Compound & System & Method & Remark & Electric quadrupole coupling constant C_Q of the O-17 nucleus [MHz] & Quadrupolar asymmetry \\
\hline
InGaZnO₄ quenched into the amorphous state at 270 K ps⁻¹ & O atom (bonded to 1 In, 1 Ga and 1 Zn; 2.89 Å from the defect) at an O vacancy (charge 0; the missing O was bonded to 1 In, 1 Ga and 1 Zn; nearest metals Ga at 1.6 Å, In at 2.4 Å, Zn at 2.5 Å, Zn at 2.8 Å and In at 3.0 Å) & r²SCAN & such values missed their lab check; a learned potential made the glass; it may ionize in a larger cell & 5.71 & 0.26 \\